{"formula": "orthorhombic Ba1 Br5 Sb1 Sr3", "sg": "Imm2", "case": "-2.4% (010) biaxial strain, out-of-plane dimension fixed", "xc": "r2SCAN", "static dielectric constant": 8.0}
{"formula": "V4AgCuC2", "sg": "P-6m2", "xc": "PET-MAD-S 1.6 (machine-learned potential)", "shear modulus (Hill average) [GPa]": 71.70, "Young's modulus (Hill average) [GPa]": 187.0, "elastic constant C11 [GPa]": 290.3, "elastic constant C12 [GPa]": 95.66, "elastic constant C13 [GPa]": 103.9, "elastic constant C33 [GPa]": 245.6}
{"formula": "hexagonal Al6 Ga2 Mn1", "sg": "P6̄2m", "xc": "HSE06", "calculated band gap [eV]": 0.00}
{"formula": "Cd2SnSiAs4", "sg": "I-4", "xc": "r²SCAN+D3(BJ)", "remark": "doubtful: it includes the strain energy of another functional's geometry", "formation energy [eV per atom]": -0.18}
{"formula": "monoclinic Al4 Co4 Ge1 Si1", "sg": "C2/m", "xc": "PBEsol", "bulk modulus [GPa]": 168}
{"formula": "tetragonal Ag1 Al2 Li1 S4", "sg": "I4̄", "xc": "HSEsol", "remark": "without LO-TO splitting", "highest zone-center phonon [cm⁻¹]": 451}
{"formula": "trigonal Ca1 F6 Na1 Sc1", "sg": "P3", "xc": "r2SCAN", "static dielectric constant": 11.3}
{"formula": "monoclinic Al2 Cu1 Mo3", "sg": "P2/m", "xc": "EAM (force field)", "remark": "without LO-TO splitting", "highest zone-center phonon [cm⁻¹]": 275}